According to r2SCAN, NiSi(001) contact to Si(001) with germanium substituted for silicon at the interface (incorporated dose: 1.12x10^14 at/cm2) (remark: an idealized interface; this method failed its lab check) has an n-type SBH of 0.66 eV and a valence-band Schottky barrier of 0.12 eV.
At the r2SCAN level, the crystalline VWC2/HfO2 interface, with 4.5 interfacial O atoms per nm² (remark: a learned potential made the glass; this method failed its lab check) shows an eWF of 4.180 eV.